| formula | symmetry | system | theory | remark | result |
|---|---|---|---|---|---|
| RbKAu2Se2 | P-3m1 | - | optPBE-vdW | - | volume 29.4 Å³ per atom |
| LiICl2 | R-3m, no. 166 | - | PET-OMat-S (machine-learned potential) | without LO-TO splitting | highest optical phonon frequency at Γ 497 cm⁻¹ |
| Al2InGaN4 | Amm2, no. 38 | - | HSE06 | - | theoretical smallest direct gap 2.918 eV |
| GaOF | R3m, no. 160 | at 6 GPa | LDA | without LO-TO splitting | highest optical phonon frequency at Γ 582 cm⁻¹ |
| Sn4STe3 | R-3m, no. 166 | +2% [11-20] uniaxial strain | PET-OMAD-S (machine-learned potential) | - | minimum optical phonon frequency ω_min at the Γ point (imaginary modes negative) -27.43 cm⁻¹ |
| Au2In2PbSb | R3m, no. 160 | - | PBEsol | - | ΔE_f -0.12 eV atom⁻¹ |
| LaCo2B2 | I4/mmm, no. 139 | at 12 GPa | r2SCAN | - | ρ_0 × λ (∥ c) 10.36 10⁻¹⁶ Ω m² |
| InGa4P5 | Imm2, no. 44 | - | LC-ωPBE | - | theoretical smallest direct gap 6.609 eV |
| C49 TiSi2 | - | -2% (100) biaxial strain | HSE06 | without LO-TO splitting | highest optical phonon frequency at Γ 493 cm⁻¹ |
| W3Pd | Pm-3n | - | HSE06 | - | theoretical VBM–CBM gap 0.00 eV |
| Sc4Pd3AuAg4 | Imm2, no. 44 | - | SevenNet-l3i5 (machine-learned potential) | - | Hill-averaged shear modulus G_H 28.36 GPa; E_Hill 78.10 GPa; largest normal-mode wavenumber at the simulation cell's Brillouin-zone center 214.0 cm⁻¹; formation energy referenced to the I4mm phases of ScAuAg and ScPdAg 0.231 meV per atom; polycrystalline Poisson's ratio ν (Hill average) 0.377; isotropic aggregate V_P 4.113 km/s |
| AgIn3Sb2Te2 | P-4m2, no. 115 | +3% (001) biaxial strain | GAM | without LO-TO splitting | highest optical phonon frequency at Γ 153 cm⁻¹ |
| Ga4AlN2As3 | R3m, no. 160 | under biaxial strain of +1% in the (0001) plane, other dimensions fixed | r²SCAN+D3(BJ) | - | density of states within about 0.2 eV of the Fermi energy 0.093 states/eV per atom |
| LiLuS2 | R-3m, no. 166 | - | PET-OMat-S (machine-learned potential) | - | single-crystal elastic constant C44 20.72 GPa; polycrystalline Poisson's ratio ν (Hill average) 0.245; isotropic aggregate V_P 4.215 km/s; transverse wave speed c_T in a polycrystalline solid 2.450 km/s; elastic Debye temperature θ_D 300.9 K |
| Mg2Si | P-62m, no. 189 | - | PBEsol | - | density of states within about 0.2 eV of the Fermi energy 0.244 states/eV per atom |
| NbTa2C2 | R-3m, no. 166 | - | LDA | - | density of states within about 0.2 eV of the Fermi energy 0.321 states/eV per atom |